* am-InGaZnO₄, Ga atom (bonded to 4 O; to 5 O without the defect; 3.23 Å from the defect) at an O vacancy with one H 2.2 Å away (charge -1; as H on metal; the missing O was bonded to 1 Ga and 2 Zn; the metals nearest to the vacant site are Zn at 1.6 Å, Ga at 1.7 Å, Zn at 1.7 Å, Zn at 2.7 Å and Zn at 3.3 Å): r2SCAN (remark: not checked against measurements; a learned potential made the glass; it may ionize in a larger cell; metals trap two of the electrons, and in HSE06 such forms are almost never as stable as charge +1; without the cell's charged background, about 0.2 eV higher per unit of positive charge; with the core hole its sign may differ) initial-state ΔBE(Ga 1s) vs. the Ga mean in the defect-free film -0.18 eV, Ga 1s binding energy shift in the initial-state approximation, relative to the same atom without the defect 0.26 eV
* amorphous In-Ga-Zn oxide (In:Ga:Zn = 1:1:2), Ga atom (bonded to 4 O; 2.99 Å from the defect) at interstitial H (charge -1; as H on metal; nearest metals Zn at 1.6 Å, Zn at 1.9 Å, Ga at 2.5 Å, Zn at 2.6 Å and Ga at 3.0 Å): r2SCAN (remark: not checked against measurements; a learned potential made the glass; usually not the lowest form at this charge; without the cell's charged background, about 0.2 eV higher per unit of positive charge; with the core hole its sign may differ) initial-state ΔBE(Ga 1s) vs. the Ga mean in the defect-free film -0.20 eV, Ga 1s binding energy shift in the initial-state approximation, relative to the same atom without the defect -0.03 eV